Calculated properties

With rev-vdW-DF2, we obtain for monoclinic Sn3F8 (tritin octafluoride) (P21/c) an atomic volume of 15.9 A^3/atom.
With DFT-r2SCAN, we obtain for LiGa3 (P63/mmc) an atomic volume of 16.3 A^3/atom.
With r²SCAN+rVV10, we obtain for Pb2OSe (P21/m) an atomic volume of 24.3 A^3/atom.
Calculations on rhombohedral Hf2CS (R-3m) with DFT-r2SCAN yield an atomic volume of 15.1 A^3/atom.